{"compound": "a-InGaZnO (In:Ga:Zn = 1:1:4)", "system": "O atom (of a hydroxyl; neighbours Zn at 2.03 Å (which has 4 O), Zn at 2.12 Å (5 O), In at 2.14 Å (5 O); H at 0.995 Å; 1.0 Å from the defect) at interstitial H (charge +1; as a hydroxyl; nearest metals Zn at 2.4 Å, Zn at 2.4 Å, Zn at 2.4 Å, Zn at 2.6 Å and In at 2.7 Å), spectral broadening 1 eV, measured ZnO peak used as the energy calibration standard", "method": "LAK with a full core hole on r2SCAN geometries", "remark": "not checked against measurements; a learned potential made the glass; includes a lasting rearrangement of the glass", "peak cross-section of the O K-edge absorption (1st of 3 peaks) [Mb]": 1.05, "peak cross-section of the O K-edge absorption (2nd of 3 peaks) [Mb]": 1.16, "peak cross-section of the O K-edge absorption (3rd of 3 peaks) [Mb]": 0.41}
{"compound": "a-GaZnO (Ga:Zn = 5:1)", "system": "O atom (neighbours Ga at 1.85 Å (which has 4 O), Ga at 1.86 Å (4 O), Ga at 2.04 Å (5 O)), quenched structure 7, no defects, broadening of 1 eV, energy axis shifted so the ZnO peak matches experiment", "method": "r2SCAN with a full core hole", "remark": "not checked against measurements; a learned potential made the glass", "peak cross-section of the O K-edge absorption (1st of 3 peaks) [Mb]": 1.25, "peak cross-section of the O K-edge absorption (2nd of 3 peaks) [Mb]": 0.93, "peak cross-section of the O K-edge absorption (3rd of 3 peaks) [Mb]": 0.47}
{"compound": "amorphous In-Ga-Zn oxide (In:Ga:Zn = 2:3:1)", "system": "O atom (neighbours Ga at 1.79 Å (which has 4 O), In at 2.06 Å (6 O)), defect-free, quenched sample 2, 1 eV broadening, energy scale calibrated to ZnO's measured peak", "method": "r2SCAN with half a core hole", "remark": "not checked against measurements; a learned potential made the glass", "peak cross-section of the O K-edge absorption (1st of 2 peaks) [Mb]": 1.07, "peak cross-section of the O K-edge absorption (2nd of 2 peaks) [Mb]": 1.02}
{"compound": "a-InGaZnO (In:Ga:Zn = 5:1:6)", "system": "O atom (neighbours In at 2.06 Å (which has 5 O), In at 2.07 Å (6 O), In at 2.11 Å (6 O)), quenched structure 6, no defects, broadening of 1 eV, energy axis shifted so the ZnO peak matches experiment", "method": "r2SCAN with half a core hole", "remark": "not checked against measurements; a learned potential made the glass", "peak cross-section of the O K-edge absorption (1st of 3 peaks) [Mb]": 0.85, "peak cross-section of the O K-edge absorption (2nd of 3 peaks) [Mb]": 0.82, "peak cross-section of the O K-edge absorption (3rd of 3 peaks) [Mb]": 0.49}
{"compound": "a-InZnO (In:Zn = 2:1)", "system": "O atom (neighbours Zn at 1.99 Å (which has 4 O), In at 2.09 Å (5 O), In at 2.14 Å (5 O), In at 2.21 Å (6 O)), quenched structure 6, no defects, broadening of 1 eV, energy axis shifted so the ZnO peak matches experiment", "method": "r2SCAN with half a core hole", "remark": "not checked against measurements; a learned potential made the glass", "peak cross-section of the O K-edge absorption (1st of 2 peaks) [Mb]": 0.91, "peak cross-section of the O K-edge absorption (2nd of 2 peaks) [Mb]": 1.17}
{"compound": "a-InGaO (In:Ga = 2:1)", "system": "O atom (of a hydroxyl; neighbours In at 2.03 Å (which has 4 O), In at 2.17 Å (6 O); H at 0.969 Å; 0.97 Å from the defect) at interstitial H (charge +1; as a hydroxyl; nearest metals In at 2.4 Å, In at 2.4 Å, In at 3.0 Å, Ga at 3.1 Å and Ga at 3.1 Å), spectral broadening 1 eV, measured ZnO peak used as the energy calibration standard", "method": "r2SCAN with a full core hole", "remark": "not checked against measurements; a learned potential made the glass", "peak cross-section of the O K-edge absorption (1st of 3 peaks) [Mb]": 1.56, "peak cross-section of the O K-edge absorption (2nd of 3 peaks) [Mb]": 0.89, "peak cross-section of the O K-edge absorption (3rd of 3 peaks) [Mb]": 0.56}
{"compound": "a-InGaZnO (In:Ga:Zn = 2:1:1)", "system": "mean spectrum of 64 random O atoms, without defects, with a broadening of 1 eV, energy calibration based on the measured peak position of ZnO", "method": "LAK with a full core hole on r2SCAN geometries", "remark": "not checked against measurements; a learned potential made the glass", "peak cross-section of the O K-edge absorption (the only peak) [Mb]": 0.90}
{"compound": "low-density amorphous structure of InGaZnO4 at 5.53 grams per cubic centimetre", "system": "O atom (neighbours Zn at 1.88 Å (which has 3 O), Ga at 1.90 Å (4 O), Zn at 1.99 Å (4 O), In at 2.21 Å (6 O)), quenched structure 5, no defects, broadening of 1 eV, energy axis shifted so the ZnO peak matches experiment", "method": "LAK with a full core hole on r2SCAN geometries", "remark": "not checked against measurements; a learned potential made the glass", "peak cross-section of the O K-edge absorption (1st of 4 peaks) [Mb]": 1.10, "peak cross-section of the O K-edge absorption (2nd of 4 peaks) [Mb]": 1.13, "peak cross-section of the O K-edge absorption (3rd of 4 peaks) [Mb]": 0.63, "peak cross-section of the O K-edge absorption (4th of 4 peaks) [Mb]": 0.35}
{"compound": "amorphous Ga-Zn oxide (Ga:Zn = 1:1)", "system": "O atom (neighbours Ga at 1.92 Å (which has 4 O), Ga at 1.95 Å (4 O), Ga at 1.98 Å (4 O), Zn at 2.22 Å (4 O)), defect-free, quenched sample 5, 1 eV broadening, energy scale calibrated to ZnO's measured peak", "method": "r2SCAN with half a core hole", "remark": "not checked against measurements; a learned potential made the glass", "peak cross-section of the O K-edge absorption (1st of 2 peaks) [Mb]": 1.63, "peak cross-section of the O K-edge absorption (2nd of 2 peaks) [Mb]": 1.37}
{"compound": "a-GaZnO (Ga:Zn = 2:1)", "system": "O atom (neighbours Ga at 1.88 Å (which has 5 O), Zn at 1.98 Å (6 O), Ga at 1.99 Å (5 O), Zn at 2.13 Å (5 O)), quenched structure 3, no defects, broadening of 1 eV, energy axis shifted so the ZnO peak matches experiment", "method": "r2SCAN with half a core hole", "remark": "not checked against measurements; a learned potential made the glass", "peak cross-section of the O K-edge absorption (1st of 3 peaks) [Mb]": 1.16, "peak cross-section of the O K-edge absorption (2nd of 3 peaks) [Mb]": 1.32, "peak cross-section of the O K-edge absorption (3rd of 3 peaks) [Mb]": 0.40}
{"compound": "a-InGaZnO (In:Ga:Zn = 1:4:1)", "system": "O atom (neighbours Ga at 1.89 Å (which has 4 O), Ga at 1.93 Å (4 O), Ga at 1.93 Å (4 O)), quenched structure 1, no defects, broadening of 1 eV, energy axis shifted so the ZnO peak matches experiment", "method": "r2SCAN with half a core hole", "remark": "not checked against measurements; a learned potential made the glass", "peak cross-section of the O K-edge absorption (1st of 2 peaks) [Mb]": 1.48, "peak cross-section of the O K-edge absorption (2nd of 2 peaks) [Mb]": 1.38}
{"compound": "a-GaZnO (Ga:Zn = 1:2)", "system": "O atom (neighbours Ga at 1.84 Å (which has 4 O), Ga at 1.92 Å (4 O), Zn at 1.97 Å (4 O), Zn at 2.42 Å (5 O)), quenched structure 1, no defects, broadening of 1 eV, energy axis shifted so the ZnO peak matches experiment", "method": "LAK with a full core hole on r2SCAN geometries", "remark": "not checked against measurements; a learned potential made the glass", "peak cross-section of the O K-edge absorption (1st of 3 peaks) [Mb]": 1.37, "peak cross-section of the O K-edge absorption (2nd of 3 peaks) [Mb]": 0.54, "peak cross-section of the O K-edge absorption (3rd of 3 peaks) [Mb]": 0.37}